{"compound": "Hg3ZnS3Se", "space_group": "Pm", "method": "PET-MAD-S 1.6+D3(BJ) (machine-learned potential)", "remark": "without LO-TO splitting", "maximum zone-center phonon frequency (no LO-TO splitting) [cm-1]": 297}
{"compound": "NbWS2Se2", "space_group": "P3m1", "method": "r²SCAN+rVV10", "electronic DOS in a window of about ±0.2 eV centered on the Fermi energy [states/eV per atom]": 0.443}
{"compound": "L12 HfRh3", "system": "15 GPa", "method": "PET-OMat-S (machine-learned potential)", "remark": "without LO-TO splitting", "maximum zone-center phonon frequency (no LO-TO splitting) [cm-1]": 234}
{"compound": "CO2", "space_group": "P3121", "system": "4 GPa", "method": "DFT (LDA)", "theoretical E_g (direct) [eV]": 6.364}